First-principles data

With r²SCAN+rVV10, we obtain for CuSn(NH₃)₂(OH)₆ in P1̄ a rms displacement at 298 K (O, a) of 0.114 Å, a rms displacement at 298 K (O, b) of 0.116 Å and a rms displacement at 298 K (O, c) of 0.135 Å.
Calculations on MnCr₂Se₃S in Cm with r2SCAN yield a rms displacement at 298 K (Se, a) of 0.085 Å, a rms displacement at 298 K (Se, b) of 0.079 Å, a rms displacement at 298 K (Se, c) of 0.080 Å, a rms displacement at 298 K (S, a) of 0.082 Å, a rms displacement at 298 K (S, b) of 0.081 Å and a rms displacement at 298 K (S, c) of 0.081 Å.
Calculations on Cu2HgSnS4 in Pmn21 with r2SCAN yield a rms displacement at 298 K (Sn, a) of 0.101 Å, a rms displacement at 298 K (Sn, b) of 0.102 Å, a rms displacement at 298 K (Sn, c) of 0.097 Å, a rms displacement at 298 K (S, a) of 0.108 Å, a rms displacement at 298 K (S, b) of 0.110 Å and a rms displacement at 298 K (S, c) of 0.103 Å.
Calculations on Zr₅Sb₄ in P6₃/mcm with r2SCAN yield a rms displacement at 298 K (Zr, c) of 0.078 Å, a rms displacement at 298 K (Zr, perpendicular to c) of 0.082 Å, a rms displacement at 298 K (Sb, c) of 0.075 Å and a rms displacement at 298 K (Sb, perpendicular to c) of 0.074 Å.
With r²SCAN+U, we obtain for Mg2CrV3O8 in R-3 a rms displacement at 298 K (O, c) of 0.069 Å and a rms displacement at 298 K (O, perpendicular to c) of 0.070 Å.
With r2SCAN, we obtain for tetragonal zircon BiVO₄ a rms displacement at 298 K (Bi, c) of 0.089 Å, a rms displacement at 298 K (Bi, perpendicular to c) of 0.106 Å, a rms displacement at 298 K (V, c) of 0.063 Å, a rms displacement at 298 K (V, perpendicular to c) of 0.087 Å, a rms displacement at 298 K (O, c) of 0.101 Å and a rms displacement at 298 K (O, perpendicular to c) of 0.124 Å.
With r2SCAN, we obtain for GdLu₇O₁₂ in I2₁2₁2₁ a rms displacement at 298 K (O, a) of 0.072 Å, a rms displacement at 298 K (O, b) of 0.072 Å and a rms displacement at 298 K (O, c) of 0.072 Å.
Calculations on BeP2O6 in P21/c with r2SCAN yield a rms displacement at 298 K (O, a) of 0.106 Å, a rms displacement at 298 K (O, b) of 0.103 Å and a rms displacement at 298 K (O, c) of 0.106 Å.